According to HISS, CuCo (No. 156) (remark: doubtful: the run may have ended in a false, metastable or unconverged electronic or spin state) has a mean density of states in a window of roughly ±0.4 eV centred on E_F of 0.212 states/eV per atom, a spin polarization near the Fermi level of -4.98 % and a maximum local spin moment of 2.219 μB.
At the r2SCAN level, Cu4TeSeS2 (P1) shows a mean density of states in a window of roughly ±0.4 eV centred on E_F of 0.241 states/eV per atom.
According to PBEsol, a Mn-on-Ir substitution (site 3 of 3) in NiIr4Ca2P3 (No. 115) (1/12 substitution) (remark: doubtful: it relaxed to a cell whose proportions differ from the given one's by over 8%) has a mean density of states in a window of roughly ±0.4 eV centred on E_F of 0.563 states/eV per atom, a spin polarization near the Fermi level of -0.93 %, a total spin magnetic moment of the cell of 1.964 μB and a maximum local spin moment of 1.616 μB.
According to HSE06, a neutral Rh-site vacancy in AgRhMg5 (No. 123) (cell size N_atoms = 28) has a mean density of states in a window of roughly ±0.4 eV centred on E_F of 0.367 states/eV per atom.
At the PBEsol level, Mg3La3PdAu2 (P31m) shows a mean density of states in a window of roughly ±0.4 eV centred on E_F of 0.848 states/eV per atom.
According to HSE06+D3(BJ), a Bi-on-Nb substitution in 1T-niobium(IV) telluride (25% Bi doping) (remark: doubtful) has a mean density of states in a window of roughly ±0.4 eV centred on E_F of 0.383 states/eV per atom.
At the HSE06 level, an As-on-Au substitution in Sn4AuNi2 (No. 166) (1/4 substitution) shows a mean density of states in a window of roughly ±0.4 eV centred on E_F of 0.303 states/eV per atom.
According to TM, a neutral Ti-on-Cu antisite defect in Cu4TiHf2Si4 (No. 12) (cell size N_atoms = 33) has a mean density of states in a window of roughly ±0.4 eV centred on E_F of 0.446 states/eV per atom.
At the v2-sregTM level, Ga2ZnBa8 (No. 12) shows a mean density of states in a window of roughly ±0.4 eV centred on E_F of 1.071 states/eV per atom.
According to AM05, TiTa5Pt2 (P-4m2) has a mean density of states in a window of roughly ±0.4 eV centred on E_F of 0.808 states/eV per atom.
At the r2SCAN level, iron sesquioxide (No. 167) shows a mean density of states in a window of roughly ±0.4 eV centred on E_F of 0.284 states/eV per atom, a spin polarization near the Fermi level of -97.48 % and a maximum local spin moment of 0.919 μB. In experiments on Fe2O3 (α, corundum, R-3c), the ordered moment is 5 μB (for Fe).
According to r2SCAN+SOC, a La-on-Ta substitution in tantalum disilicide (No. 153) (1/9 substitution) has a mean density of states in a window of roughly ±0.4 eV centred on E_F of 0.270 states/eV per atom.
At the HSE06 level, a Fe-on-Al substitution in AlTi2C MAX phase (No. 194) (1/8 substitution) shows a mean density of states in a window of roughly ±0.4 eV centred on E_F of 0.364 states/eV per atom, a spin polarization near the Fermi level of -5.80 %, a total spin magnetic moment of the cell of 3.362 μB and a maximum local spin moment of 3.373 μB.
At the r2SCAN-L level, Nb2TaN3 (No. 44) shows a mean density of states in a window of roughly ±0.4 eV centred on E_F of 0.108 states/eV per atom.
At the LDA level, Al3Ag2Sc (No. 191) shows a mean density of states in a window of roughly ±0.4 eV centred on E_F of 0.340 states/eV per atom.
At the HSE12 level, MnTa2 (No. 139) shows a mean density of states in a window of roughly ±0.4 eV centred on E_F of 0.267 states/eV per atom.
According to HSE06, an Al-on-Si substitution in ThSi2-type yttrium disilicide (No. 141) (1/20 substitution) has a mean density of states in a window of roughly ±0.4 eV centred on E_F of 0.354 states/eV per atom.
At the r2SCAN level, FeMo4Ta5 (No. 123) shows a mean density of states in a window of roughly ±0.4 eV centred on E_F of 0.674 states/eV per atom, a spin polarization near the Fermi level of 5.99 % and a maximum local spin moment of 1.775 μB.
At the r2SCAN level, FeY6Te2 (No. 189) shows a mean density of states in a window of roughly ±0.4 eV centred on E_F of 0.829 states/eV per atom, a spin polarization near the Fermi level of 5.46 % and a maximum local spin moment of 2.617 μB.
At the r2SCAN level, AlZr4Hf (No. 38) shows a mean density of states in a window of roughly ±0.4 eV centred on E_F of 0.834 states/eV per atom and a ΔH_mix relative to Hf5Al (P-62m) and Zr5Al (P-62m) of 1.167 meV per atom.
According to r2SCAN+D3(BJ), a neutral Se interstitial in TaSn2S4Se2 (C2/m) (27-atom cell) has a mean density of states in a window of roughly ±0.4 eV centred on E_F of 0.249 states/eV per atom.
According to r2SCAN, a neutral Zr-site vacancy (next to 12 Co and 4 Zr) in ZnCo8Zr3 (No. 8) (cell size N_atoms = 36) has a mean density of states in a window of roughly ±0.4 eV centred on E_F of 0.874 states/eV per atom, a spin polarization near the Fermi level of -42.06 %, a total spin magnetic moment of the cell of 30.14 μB and a maximum local spin moment of 1.743 μB.
According to r2SCAN, Sc4Si2N (No. 139) has a mean density of states in a window of roughly ±0.4 eV centred on E_F of 0.647 states/eV per atom.
At the r2SCAN level, Ti7WC6N2 (Pm) shows a mean density of states in a window of roughly ±0.4 eV centred on E_F of 0.299 states/eV per atom.